{"compound": "Pb5SeTe4", "space_group": "R-3m", "system": "-3% uniaxial strain along [11-20]", "method": "GFN1-xTB (tight binding)", "E_strained − E_unstrained [meV/atom]": 4.509, "σ_uniaxial (tensile > 0) [GPa]": -1.600}
{"compound": "CaFeSi2O6", "space_group": "C2/c", "system": "+2% biaxial strain in the (100) plane", "method": "DFT-PBEsol", "net magnetic moment μ [μB/atom]": 0.40}